First-principles data

Task: estimate the rev-vdW-DF2 result for solid Cr(C9H21OSi)4 (C9H21OSi has SMILES CC(C)(C)[Si](C)([O-])C(C)(C)C) (molecular crystal, C2/c, Z = 2 (primitive cell), ordered model of the disordered structure) (remark: this method missed its lab check on differences between like compounds; this functional's sublimation energies depend on the pseudopotentials).
Answer: static sublimation energy (no vibrations) 188.1 kJ/mol, sublimation enthalpy at 298 K (estimated as the static energy minus 2RT) 183.1 kJ/mol, energy to separate the crystal into unrelaxed molecules 196.9 kJ/mol and energy change of a free molecule on relaxing from its shape in the crystal -8.8 kJ/mol

Task: estimate the r²SCAN-D4//rev-vdW-DF2 result for the sublimation Al3(CH2SiMe3)6H3(s) → Al3(CH2SiMe3)6H3(g) (CH2SiMe3 has SMILES C[Si](C)(C)[CH2-]) (molecular crystal, P21/c, Z = 4 (primitive cell), ordered model of the disordered structure) (remark: the same calculation in rev-vdW-DF2 missed its lab check on differences between like compounds).
Answer: static sublimation energy (no vibrations) 142.0 kJ/mol, sublimation enthalpy at 298 K (estimated as the static energy minus 2RT) 137.0 kJ/mol and D4 dispersion part of the static sublimation energy 113.6 kJ/mol

Task: estimate the PBE0-D4//rev-vdW-DF2 result for solid La(C13H28N3)3 (C13H28N3 has SMILES CC(C)N=C([N-]C(C)C)N(C(C)C)C(C)C) (hypothetical molecular crystal isostructural with its cerium counterpart, space group P21/c, 4 formula units per primitive cell) (remark: the same calculation in rev-vdW-DF2 missed its lab check on differences between like compounds).
Answer: static sublimation energy (no vibrations) 143.3 kJ/mol, sublimation enthalpy at 298 K (estimated as the static energy minus 2RT) 138.4 kJ/mol and D4 dispersion part of the static sublimation energy 187.6 kJ/mol

Q: What does r²SCAN-D4//rev-vdW-DF2 give for solid Gd(hmds)(C5Me5)2 (molecular crystal, space group P-3, 6 formula units per primitive cell, hypothetical packing copied from the La analogue) (remark: the same calculation in rev-vdW-DF2 missed its lab check on differences between like compounds)?
A: The static sublimation energy (no vibrations) is 128.1 kJ/mol, the sublimation enthalpy at 298 K (estimated as the static energy minus 2RT) is 123.2 kJ/mol and the D4 dispersion part of the static sublimation energy is 95.7 kJ/mol.